According to RPBE, Zn2ScTe4 (space group R-3m) (remark: on (0001)) has an E_pzc from RPBE of 1.08 V and a RPBE electric double-layer capacitance of 13.5 μF/cm².

According to r2SCAN+rVV10, Ba2Ir3Ge3 (space group P6_3/mcm) has a bulk modulus B0 of 85 GPa.